| Formula | System | Theory | Remark | Result |
|---|---|---|---|---|
| amorphous oxide of Ga and Zn in the atomic ratio 5:1 | Ga atom (with a share of the trapped electrons; neighbours O at 1.90, 1.94 and 1.95 Å; H at 2.07 Å; nearest metal Ga at 2.57 Å; 1.61 Å from the defect) at an O vacancy holding one H (charge -1; as H on metal; the missing O was bonded to 3 Ga; nearest metals Ga at 1.6 Å, Ga at 1.7 Å, Ga at 2.2 Å, Ga at 3.2 Å and Ga at 3.3 Å) | HSE06 on r2SCAN geometries | such values missed their lab check; a learned potential made the glass; metals trap two of the electrons | ⁷¹Ga NMR quadrupolar coupling parameter C_Q -21.9 MHz; EFG asymmetry parameter η 0.80 |
| amorphous oxide of Ga and Zn in the atomic ratio 2:1 | Ga atom (bonded to 4 O; 3.29 Å from the defect) at an O vacancy holding two H (charge +2; as one H on metal and a hydroxyl; the missing O was bonded to 2 Ga and 1 Zn; nearest metals Zn at 1.7 Å, Ga at 1.8 Å, Ga at 3.1 Å, Ga at 3.3 Å and Ga at 3.3 Å) | LAK on r2SCAN geometries | such values missed their lab check; a learned potential made the glass; includes a lasting rearrangement of the glass | ⁷¹Ga NMR quadrupolar coupling parameter C_Q 19.6 MHz |
| amorphous oxide of In and Ga in the atomic ratio 1:1 | Ga atom (bonded to 4 O; 2.35 Å from the defect) at an O vacancy (charge +2; the missing O was bonded to 1 In and 2 Ga; nearest metals Ga at 2.1 Å, In at 2.3 Å, Ga at 2.4 Å, Ga at 3.0 Å and In at 3.5 Å) | DFT-r2SCAN | such values missed their lab check; a learned potential made the glass | ⁷¹Ga NMR quadrupolar coupling parameter C_Q 12.6 MHz; EFG asymmetry parameter η 0.80 |
| glassy Ga₂O₃ | Ga atom (bonded to 5 O at 1.89 to 1.99 Å), defect-free, quenched sample 7 | HSE06 on r2SCAN geometries | such values missed their lab check; a learned potential made the glass | ⁷¹Ga NMR quadrupolar coupling parameter C_Q 20.5 MHz |
| amorphous oxide with a metal composition of In:Ga:Zn = 2:3:1 | Ga atom (bonded to 4 O at 1.83 to 1.90 Å), defect-free, quenched sample 6 | HSE06 on r2SCAN geometries | such values missed their lab check; a learned potential made the glass; the sign means little, as η is near 1 | ⁷¹Ga NMR quadrupolar coupling parameter C_Q -15.5 MHz |
| amorphous oxide with a metal composition of In:Ga:Zn = 3:2:1 | Ga atom (bonded to 4 O; 2.66 Å from the defect) at interstitial H (charge -1; as a hydroxyl; nearest metals Zn at 2.4 Å, Ga at 2.4 Å, Ga at 2.5 Å, Ga at 2.7 Å and In at 2.9 Å) | LAK on r2SCAN geometries | such values missed their lab check; a learned potential made the glass; metals trap two of the electrons, and in HSE06 such forms are almost never as stable as charge +1; includes a lasting rearrangement of the glass | ⁷¹Ga NMR quadrupolar coupling parameter C_Q 19.8 MHz |
| amorphous oxide of Ga and Zn in the atomic ratio 1:1 | Ga atom (bonded to 6 O; 3.93 Å from the defect) at an O vacancy with one H 2.5 Å away (charge -1; as H on metal; the missing O was bonded to 1 Ga and 2 Zn; the metals nearest to the vacant site are Ga at 1.6 Å, Zn at 1.7 Å, Zn at 2.2 Å, Ga at 2.9 Å and Ga at 3.3 Å) | HSE06 on r2SCAN geometries | such values missed their lab check; a learned potential made the glass; metals trap two of the electrons | ⁷¹Ga NMR quadrupolar coupling parameter C_Q 14.7 MHz |
| amorphous Ga-Zn oxide (Ga:Zn = 1:2) | Ga atom (with a share of the trapped electrons; neighbours O at 1.90, 1.93 and 1.98 Å; nearest metal Zn at 2.46 Å; 1.5 Å from the defect) at an O vacancy (charge 0; the missing O was bonded to 1 Ga and 2 Zn; nearest metals Ga at 1.5 Å, Zn at 1.5 Å, Zn at 1.9 Å, Ga at 3.0 Å and Zn at 3.3 Å) | DFT-r2SCAN | such values missed their lab check; a learned potential made the glass | ⁷¹Ga NMR quadrupolar coupling parameter C_Q -24.6 MHz; EFG asymmetry parameter η 0.71 |
| amorphous oxide with a metal composition of In:Ga:Zn = 1:2:1 | Ga atom (bonded to 5 O; 2.65 Å from the defect) at interstitial H (charge +1; as a hydroxyl; nearest metals Zn at 2.2 Å, Zn at 2.6 Å, Ga at 2.7 Å, Ga at 2.8 Å and In at 2.9 Å) | LAK on r2SCAN geometries | such values missed their lab check; a learned potential made the glass | ⁷¹Ga NMR quadrupolar coupling parameter C_Q -11.9 MHz |
| amorphous oxide of In and Ga in the atomic ratio 1:2 | Ga atom (bonded to 5 O; 3.76 Å from the defect) at an O vacancy with one H 3.6 Å away (charge -1; as H on metal; the missing O was bonded to 1 In and 2 Ga; the metals nearest to the vacant site are In at 1.5 Å, Ga at 1.7 Å, In at 2.5 Å, Ga at 3.0 Å and Ga at 3.3 Å) | LAK on r2SCAN geometries | such values missed their lab check; a learned potential made the glass; metals trap two of the electrons, and in HSE06 such forms are almost never as stable as charge +1; the sign means little, as η is near 1 | ⁷¹Ga NMR quadrupolar coupling parameter C_Q -12.2 MHz |
| amorphous oxide of Ga and Zn in the atomic ratio 1:5 | Ga atom (bonded to 4 O; 3.80 Å from the defect) at an O vacancy (charge 0; the missing O was bonded to 1 Ga and 3 Zn; nearest metals Ga at 1.5 Å, Zn at 1.6 Å, Zn at 2.7 Å, Zn at 2.8 Å and Zn at 3.1 Å) | HSE06 on r2SCAN geometries | such values missed their lab check; a learned potential made the glass | ⁷¹Ga NMR quadrupolar coupling parameter C_Q 17.5 MHz |
| amorphous In-Ga oxide (In:Ga = 2:1) | Ga atom (bonded to 5 O; 2.47 Å from the defect) at an O vacancy (charge +2; the missing O was bonded to 2 In and 2 Ga; nearest metals In at 2.1 Å, Ga at 2.2 Å, In at 2.2 Å, Ga at 2.5 Å and Ga at 3.7 Å) | DFT-r2SCAN | such values missed their lab check; a learned potential made the glass | ⁷¹Ga NMR quadrupolar coupling parameter C_Q 17.7 MHz; EFG asymmetry parameter η 0.54 |
| amorphous oxide with a metal composition of In:Ga:Zn = 3:1:2 | Ga atom (bonded to 4 O; 2.72 Å from the defect) at interstitial H (charge -1; as H on metal; nearest metals In at 1.8 Å, Zn at 2.0 Å, Ga at 2.7 Å, In at 2.8 Å and Zn at 2.9 Å) | HSE06 on r2SCAN geometries | such values missed their lab check; a learned potential made the glass; usually not the lowest form at this charge; includes a lasting rearrangement of the glass | ⁷¹Ga NMR quadrupolar coupling parameter C_Q 18.2 MHz |
| amorphous oxide of In and Ga in the atomic ratio 1:5 | Ga atom (bonded to 4 O; to 5 O without the defect; 2.20 Å from the defect) at an O vacancy (charge +2; the missing O was bonded to 4 Ga; nearest metals Ga at 2.2 Å, Ga at 2.3 Å, Ga at 3.1 Å, Ga at 3.1 Å and Ga at 3.1 Å) | HSE06 on r2SCAN geometries | such values missed their lab check; a learned potential made the glass; includes a lasting rearrangement of the glass | ⁷¹Ga NMR quadrupolar coupling parameter C_Q 10.5 MHz |
| amorphous InGaZnO4 (cooled at 3 K/ps) | Ga atom (bonded to 4 O; 3.78 Å from the defect) at an O vacancy holding one H (charge -1; as H on metal; the missing O was bonded to 1 In, 1 Ga and 1 Zn; nearest metals Ga at 1.6 Å, In at 1.9 Å, Zn at 1.9 Å, Ga at 3.2 Å and In at 3.5 Å) | HSE06 on r2SCAN geometries | such values missed their lab check; a learned potential made the glass; metals trap two of the electrons, and in HSE06 such forms are almost never as stable as charge +1; includes a lasting rearrangement of the glass | ⁷¹Ga NMR quadrupolar coupling parameter C_Q 25.3 MHz |
| amorphous oxide with a metal composition of In:Ga:Zn = 1:4:1 | Ga atom (bonded to 4 O at 1.83 to 1.94 Å), defect-free, quenched sample 8 | DFT-r2SCAN | such values missed their lab check; a learned potential made the glass | ⁷¹Ga NMR quadrupolar coupling parameter C_Q 13.0 MHz; EFG asymmetry parameter η 0.36 |